BeCN<sub>2</sub> (Cc) | r2SCAN+rVV10 | electron effective mass: 0.70 m_e
lithium stannate (Li<sub>2</sub>SnO<sub>3</sub>) (C2/m) | r2SCAN meta-GGA | electron effective mass: 0.46 m_e
Hg<sub>3</sub>Rb<sub>2</sub>Se<sub>4</sub> (P-1) | r2SCAN+rVV10 | electron effective mass: 0.22 m_e
cadmium phosphorus triselenide (Cd<sub>2</sub>P<sub>2</sub>Se<sub>6</sub>) (R-3) | r2SCAN+rVV10 | electron effective mass: 0.22 m_e
indium oxyiodide (InOI) (Pmmn) | r2SCAN meta-GGA | electron effective mass: 0.24 m_e
TlAlS2 (I4/mcm) | r2SCAN+rVV10 | electron effective mass: 0.26 m_e
RbKP3 (Fmmm) | r2SCAN meta-GGA | electron effective mass: 0.72 m_e
CaHgO<sub>2</sub> (R-3m) | r2SCAN meta-GGA | electron effective mass: 0.63 m_e
LiORb (P6<sub>3</sub>/mmc) | r2SCAN meta-GGA | electron effective mass: 0.40 m_e
BaCdAs2O7 (P-1) | r2SCAN meta-GGA | electron effective mass: 0.42 m_e
HfN<sub>2</sub>Sr (P4/nmm) | r2SCAN meta-GGA | electron effective mass: 0.36 m_e
Br<sub>2</sub>CsISn (P4/mbm) | r2SCAN+rVV10 | electron effective mass: 0.13 m_e
CaGaN<sub>3</sub>Si (Cc) | r2SCAN meta-GGA | electron effective mass: 0.89 m_e
NbS<sub>3</sub>Tl (Pnma) | r2SCAN+rVV10 | electron effective mass: 0.88 m_e
alpha-ZrNCl (Pmmn) | r2SCAN meta-GGA | electron effective mass: 0.58 m_e
Lu2FeN3 (Immm) | r2SCAN meta-GGA | electron effective mass: 0.45 m_e